Computed values

According to RPBE, a (010) slab of ZnHf₂N in Cmcm (remark: on (010), next to Hf and Zn) has a dissociation barrier of adsorbed CO (RPBE) of 1.58 eV, a DFT-RPBE CO dissociation barrier starting from the gas-phase molecule of 0.49 eV, an E_ads(dissociated CO, adjacent fragments, RPBE) of -1.61 eV and a transition-state energy ETS for dissociative adsorption of CO with the RPBE functional of 0.486 eV.

At the RPBE level, a (101̄7) slab of Nb₂Hf₂C₃ in R3̄m (remark: on (10−17), next to Nb) shows a dissociation barrier of adsorbed CO (RPBE) of 0.98 eV, a transition-state energy ETS for dissociative adsorption of CO with the RPBE functional of -1.005 eV and an E_ads(dissociated CO, adjacent fragments, RPBE) of -3.69 eV.